At the r²SCAN on r²SCAN+rVV10 geometries level, a surface Ru atom (bonded to 3 H and 9 Ru, and to I of the adsorbate; 0.1 Å above the adsorbate-free surface's top heavy atom; one of 3 alike) beside reacted SiI4 (split into I3Si (on Ru) and I (on Ru)) on Ru(0001) with 1 ML of H in fcc sites (coverage 0.99 per nm²) (remark: other products may be lower) shows a Bader charge of Ru (ground state) of 0.17 e, a Bader charge of Ru (with the core hole, counting its charge) of -0.14 e and a range of the initial-state Ru 3d5/2 shifts over the like atoms (highest less lowest) of 0.08 eV.